At the r2SCAN+rVV10 on rev-vdW-DF2 geometries level, an ordered monolayer of the phosphonic acid C2H7O3P (R-PO(OH)2 → RPO3H* + H*, R = ethyl, H* on a surface anion) on pristine (0001) face of the α polymorph of Al2O3 (3.41 molecules per nm², 2 per cell) (remark: not checked against measurements; protons moved, so the layer isn't quite the equation's product; includes a rearrangement of the surface) shows a reaction energy per molecule (from the uncoated surface and the gas, negative if favourable) of -3.98 eV.
According to r2SCAN+rVV10 on rev-vdW-DF2 geometries, an ordered monolayer of the thiol C12H23F3S (R-SH → RS* + ½ H2, R = 12,12,12-trifluorododecyl) on pristine (111) facet of Cu (3.04 molecules per nm², 1 per cell) (remark: not checked against measurements; without the metal adatoms that real thiolates bind) has a reaction energy per molecule (from the uncoated surface and the gas, negative if favourable) of -2.44 eV.
At the BEEF-vdW on rev-vdW-DF2 geometries level, an ordered monolayer of the silanetriol C11H27NO3Si (O-H* + R-Si(OH)3 → O-Si(OH)2R* + H2O, R = 11-aminoundecyl) on low-cristobalite SiO2(101) with single (non-geminal) silanols at an areal density of 4.9 nm⁻² (4.9 molecules per nm², 2 per cell) (remark: not checked against measurements; the silanes aren't cross-linked) shows a reaction energy per molecule (from the uncoated surface and the gas, negative if favourable) of -1.14 eV.
According to r2SCAN+rVV10 on rev-vdW-DF2 geometries, an ordered monolayer of the amine C6H7N (R-NH2 → RNH2*, R = phenyl) on pristine Cu2O(111) (4.84 molecules per nm², 3 per cell) (remark: not checked against measurements; a non-stoichiometric surface may be more stable; not every molecule is bonded to the surface; includes a rearrangement of the surface) has a reaction energy per molecule (from the uncoated surface and the gas, negative if favourable) of -1.45 eV.
At the r2SCAN+rVV10 on rev-vdW-DF2 geometries level, an ordered monolayer of the thiol C8H18S (R-SH → RS* + ½ H2, R = octyl) on pristine (110) facet of W (4.72 molecules per nm², 1 per cell) (remark: not checked against measurements) shows a reaction energy per molecule (from the uncoated surface and the gas, negative if favourable) of -3.13 eV and a work function of the uncoated surface of 5.02 eV.
At the r2SCAN+rVV10 on rev-vdW-DF2 geometries level, an ordered monolayer of the amine C6H7N (R-NH2 → RNH2*, R = phenyl) on bare monoclinic HfO2(-111) (4.58 molecules per nm², 2 per cell) (remark: not checked against measurements; protons moved, so the layer isn't quite the equation's product) shows a reaction energy per molecule (from the uncoated surface and the gas, negative if favourable) of -1.38 eV.
According to BEEF-vdW on rev-vdW-DF2 geometries, an ordered monolayer of the thiol C11H22S (R-SH → RS* + H*, R = undec-10-enyl, H* on a surface anion) on adsorbate-free anatase TiO2(101) (2.58 molecules per nm², 1 per cell) (remark: not checked against measurements; protons moved, so the layer isn't quite the equation's product) has a reaction energy per molecule (from the uncoated surface and the gas, negative if favourable) of -1.24 eV.
According to r2SCAN+rVV10 on rev-vdW-DF2 geometries, an ordered monolayer of the carboxylic acid C3H6O2 (R-COOH → RCOO* + ½ H2, R = ethyl) on pristine (0001) facet of Co (4.76 molecules per nm², 1 per cell) (remark: not checked against measurements) has a reaction energy per molecule (from the uncoated surface and the gas, negative if favourable) of -1.24 eV and a work function of the uncoated surface of 5.11 eV.
According to r2SCAN+rVV10 on rev-vdW-DF2 geometries, an ordered monolayer of the thiol C11H24OS (R-SH → RS* + ½ H2, R = 11-hydroxyundecyl) on pristine (110) facet of Mo (4.09 molecules per nm², 2 per cell) (remark: not checked against measurements) has a reaction energy per molecule (from the uncoated surface and the gas, negative if favourable) of -3.58 eV and a work function of the uncoated surface of 4.77 eV.
At the BEEF-vdW on rev-vdW-DF2 geometries level, an ordered monolayer of the phosphonic acid C10H6F17O3P (R-PO(OH)2 → RPO3H* + H*, R = 1H,1H,2H,2H-perfluorodecyl, H* on a surface anion) on clean monoclinic WO3(001) (1.84 molecules per nm², 1 per cell) (remark: not checked against measurements; protons moved, so the layer isn't quite the equation's product) shows a reaction energy per molecule (from the uncoated surface and the gas, negative if favourable) of -2.31 eV.
At the optB88-vdW on rev-vdW-DF2 geometries level, an ordered monolayer of the sulfonic acid C18H38O3S (R-SO3H → RSO3* + ½ H2, R = octadecyl) on pristine (0001) facet of Ru (3.17 molecules per nm², 1 per cell) (remark: not checked against measurements) shows a reaction energy per molecule (from the uncoated surface and the gas, negative if favourable) of -3.81 eV.
At the optB88-vdW on rev-vdW-DF2 geometries level, an ordered monolayer of the thiol C8H18S (R-SH → RS* + ½ H2, R = octyl) on pristine (111) facet of Au (3.92 molecules per nm², 2 per cell) (remark: not checked against measurements; without the metal adatoms that real thiolates bind; without the herringbone reconstruction) shows a reaction energy per molecule (from the uncoated surface and the gas, negative if favourable) of -1.37 eV.
According to r2SCAN+rVV10 on rev-vdW-DF2 geometries, an ordered monolayer of the phosphonic acid C12H27O3P (R-PO(OH)2 → RPO3H* + ½ H2, R = dodecyl) on pristine TiN(100) (4.48 molecules per nm², 2 per cell) (remark: not checked against measurements) has a reaction energy per molecule (from the uncoated surface and the gas, negative if favourable) of -4.38 eV and a work function of the uncoated surface of 2.78 eV.